Computed values

r2SCAN-D4/SMD//B3LYP-D4 with no outer waters predicts that [Pb(H2O)6]²⁺(aq) + C2H3N3(aq) ⇌ [Pb(C2H3N3)(H2O)5]²⁺(aq) + H2O (ligand, in any protonation state: 1,2,4-triazole) (remark: the same calculation in ωB97M-V/SMD missed its lab check; the method's mean absolute error on like measurements is 8.8 log units) has a binding constant expressed as log10 K at 25 °C of -1.5.
scalar-relativistic PBE0 predicts that an isolated pair of neutral Ag and I atoms (lowest electronic state found, relative to the separate atoms) (remark: not checked against measurements) has an interaction energy at a separation of 0.35 Å of 9217.7 eV, an interaction energy at a separation of 0.4 Å of 6404.3 eV, an interaction energy at a separation of 0.45 Å of 4648.0 eV, an interaction energy at a separation of 0.5 Å of 3455.1 eV, an interaction energy at a separation of 0.6 Å of 1961.0 eV and an interaction energy at a separation of 0.7 Å of 1138.2 eV.
r²SCAN gives N on O's site in amorphous In-Zn oxide (In:Zn = 1:2) (charge 0, with N bonded to Zn at 1.88 Å, In at 2.05 Å, In at 2.11 Å) (remark: a learned potential made the glass) a Bader charge of that N of -1.13 e.
HSE06 on r2SCAN+rVV10 geometries predicts that a stack of MoSe2, WSe2 and WSe2 (bottom to top) in AbA CaC BcB stacking (sites lettered from the bottom, anions in capitals, strained to a common lattice) (remark: not checked against measurements) has a calculated band-gap energy of 1.58 eV.
PBEsol gives diffusion of the pair of substitutional As and a vacancy on Si sites along the Σ5 (210)[001] symmetric tilt grain boundary in diamond-cubic Si (charge 0) (remark: not checked against measurements) an E_m along [001] of 1.49 eV, an E_m along [1-20] of 1.49 eV, a minimum migration barrier over directions, relative to the bulk value of 0.52 eV and a migration barrier in the easiest direction minus the bulk's, plus the segregation energy of -0.46 eV.
r²SCAN gives (Mg, Si)-codoped w-AlN with Mg on 16.7% and Si on 16.7% of cation sites ((0001) film at +2% biaxial strain, one quasi-random Al32Mg8Si8N48 cell) (remark: the same calculation in r2SCAN+rVV10 missed its lab check) an ε_∞,⊥ of 4.28 and an extraordinary component of the high-frequency dielectric tensor, E ∥ c of 4.42.
LAK ΔSCF on r2SCAN geometries gives the nearest metal to an H on metal at interstitial H (charge -1) in a-InGaZnO4 at a low density of 4.75 g/cm³ (remark: not checked against measurements; a learned potential made the glass; some sites aren't minima in HSE06; some sites include a lasting rearrangement of the glass; most sites probably have a lower form) a Ga 2p binding energy shift scatter (1σ, 15 sites where the selected atom is Ga) of 0.20 eV and an In 3d binding energy shift scatter (1σ, 10 sites where the selected atom is In) of 0.36 eV.
one-shot HSE06 on r2SCAN+rVV10 orbitals and geometries predicts that a free-standing (210) film of 3 cation layers cut from antipolar orthorhombic (Pbca) HfO2 (indexed on a 10.0 × 5.2 × 5.0 Å cell, bare) (remark: not checked against measurements; it may have no barrier to the lower form; only metastable; the k-mesh can miss a band edge) has an electron affinity χ referenced to the bulk CBM on the side with the higher vacuum level of 0.74 eV and a bulk-referenced electron affinity (lower-vacuum-level side) of 0.71 eV.
scalar-relativistic ωB97M-V gives an isolated pair of neutral N and Ru atoms (lowest electronic state found, head-on collision, by centre-of-mass energy) (remark: not checked against measurements) an apsis of the collision at 1000 eV of 0.4235 angstrom and an apsis of the collision at 3000 eV of 0.2754 angstrom.
ωB97X-D3(BJ) gives gaseous ZrF2(NMe2)2⁺ (doublet, cation of: bis(dimethylamido)difluorozirconium) a Zr–F distance (center to ligand) of 1.898 angstrom, a center-to-ligand d_min(Zr–N) of 1.974 angstrom, a longest Zr–N distance from the central atom to a ligand of 2.200 angstrom, an angle between two Zr–F bonds of 124 deg, a minimum F-Zr-N angle of 103 deg and a largest ∠F–Zr–N of 112 deg.
PBEsol ΔSCF on r2SCAN+rVV10 geometries gives a C atom (bonded to H, O and C, and to Ru of the surface) of intact adsorbed butanal on (2×2)-O/Ru(0001) (0.25 ML, hcp hollow) (coverage 0.99 per nm²) (remark: not checked against measurements) a core-level C 1s binding-energy shift (relative to C bonded to H, O and C in gaseous butanal, after adding the adsorbate-free surface's work function) of -3.60 eV.
ωB97M-V//ωB97X-D3(BJ) gives gaseous SiF(SH) (name: fluoro(sulfanyl)silicon) a spin multiplicity of the ground state of 1.